Crystal	Space group	Theory	Result
Mn$_2$La$_3$Sb$_3$O$_{14}$	No. 166	r2SCAN+U shifted to the HSE06 gap	RI at 589 nm (polarization ⊥ c) 2.02; RI at 589 nm (along c) 2.03
Al$_6$Ga$_2$Fe	No. 189	DFT (r2SCAN)	worst-axis resistivity scaling figure of merit ρ$_0$ × λ 41.3 ×10⁻¹⁶ Ω m²
IrPSe	P213	DFT (r2SCAN)	minimum phosphorus–selenium bond distance d$_{min}$ 2.32 Å; minimum iridium–phosphorus bond distance d$_{min}$ 2.36 Å
YPSe$_2$S$_2$	No. 2	r2SCAN+rVV10	elastic constant C$_{44}$ 6.7 GPa; elastic constant C$_{55}$ 13.3 GPa; elastic constant C$_{66}$ 16.3 GPa; elastic constant C$_{14}$ 3.2 GPa; elastic constant C$_{15}$ -3.6 GPa; elastic constant C$_{16}$ -7.5 GPa